DFT results

We ran LDA on Pd$_5$Ba [P6/mmm] and found that its density of states within about 0.2 eV of the Fermi level is 0.894 states/eV per atom. We ran rev-vdW-DF2 on IrPtGe2 [Pmn21] and found that its density of states within about 0.2 eV of the Fermi level is 0.152 states/eV per atom. When Pd$_4$GeTi [P-6m2] is calculated with SCAN, the density of states within about 0.2 eV of the Fermi level is 0.672 states/eV per atom. We ran PBE on Cd3Al [P4/mmm] and found that its density of states within about 0.2 eV of the Fermi level is 0.338 states/eV per atom.